First-principles data

When Sr3Pt8Ge (space group R3m, no. 160) is calculated with r2SCAN, the interband imaginary permittivity ε″ at 0.5 eV is 73, the interband imaginary permittivity ε″ at 0.75 eV is 36, the interband imaginary permittivity ε″ at 1 eV is 28, the interband imaginary permittivity ε″ at 1.25 eV is 22, the interband imaginary permittivity ε″ at 1.5 eV is 20 and the interband imaginary permittivity ε″ at 2 eV is 22.